[WC] FeRh (Pmma) (remark: not the ground state): electronic density of states near the Fermi level (within about 0.2 eV) = 1.589 states/eV per atom, spin polarisation in the vicinity of the Fermi level = 38.63 %, maximum local spin moment = 1.754 μB [experiment: FeRh (CsCl type, Pm-3m): ordered moment = 3.17 μB (for Fe, ferromagnetic state above 320 K, near-equiatomic)]
[GGA-PBEsol] L12 ZrPt3 (Pm-3m), +1.5% biaxial strain in the (001) plane, other dimensions held: electronic density of states near the Fermi level (within about 0.2 eV) = 0.163 states/eV per atom, average electron speed at the Fermi level = 3.741 10⁵ m/s, strain energy per atom = 11.98 meV atom⁻¹, mean in-plane normal stress in the tension-positive convention = 7.715 GPa
[optB88-vdW] Mo₂Nb₃Ru (#123): electronic density of states near the Fermi level (within about 0.2 eV) = 0.735 states/eV per atom
[r²SCAN] Ba4ZnCd (Cmmm): electronic density of states near the Fermi level (within about 0.2 eV) = 1.028 states/eV per atom
[r2SCAN+SOC] ZrRh2Cu (P4/mmm): electronic density of states near the Fermi level (within about 0.2 eV) = 0.807 states/eV per atom, average electron speed at the Fermi level = 3.121 10⁵ m/s
[HSEsol] C₂Ta (#191), on the lattice of TaB2: electronic density of states near the Fermi level (within about 0.2 eV) = 0.393 states/eV per atom, average electron speed at the Fermi level = 9.223 10⁵ m/s
[GGA-PBEsol] beta-Ge₂Mo (#139), +1.6% uniaxial strain along [001]: electronic density of states near the Fermi level (within about 0.2 eV) = 0.276 states/eV per atom, average electron speed at the Fermi level = 3.960 10⁵ m/s, strain energy per atom = 3.634 meV atom⁻¹, uniaxial stress σ (positive in tension) = 4.753 GPa
[DFT-LDA] NbNi (#123): electronic density of states near the Fermi level (within about 0.2 eV) = 0.864 states/eV per atom, average electron speed at the Fermi level = 4.659 10⁵ m/s, arithmetic mean of the Voigt and Reuss shear moduli = 52.92 GPa, VRH Young's modulus = 147.2 GPa, single-crystal elastic constant C11 = 343.3 GPa, single-crystal elastic constant C12 = 149.5 GPa [experiment: NbNi (amorphous): Young's modulus = 129 GPa]